First-principles data

## tin sesquiselenide (Sn2Se3) [P-3m1], sheet, 1 layer thick
MS0 results
remark: doubtful: it includes the strain energy of another functional's geometry
formation enthalpy: -0.32 eV/atom